Computed values

compound; space group; method; remark; maximum zone-center phonon frequency (no LO-TO splitting) [cm^-1]
SrPtGa₂; R3̄m; DFT (PBEsol); without LO-TO splitting; 190